{"formula": "AgNi5", "sg": "Pmmm", "case": "in the AgCu5 lattice", "xc": "HSEsol", "magnetic moment [μB/atom]": 0.7}